Formula & Case & Method & N-Ga internuclear distance across the new bond in the optimized product structure [Å] & H-N internuclear distance across the new bond in the optimized product structure [Å] \\
\hline
GaN (10-10) (clean, 1 Si in nearest like top-layer site not bonded to reaction site) & reaction NH3(g) → NH2* + H* (dissociative adsorption; NH2 goes to the Ga atom and H to the N atom) at two bonded surface atoms (bare Ga and bare N), lateral cell area of 1.32 nm² & r2SCAN+rVV10 & 1.85 & 1.02 \\